Computed values

compound  symmetry  theory  average distance d_avg from V to the 5 nearest atoms [Å]  average distance d_avg from Nb to the 5 nearest atoms [Å]
NbV₃O₁₀  Pm, #6  HSE06+D3  1.822  1.939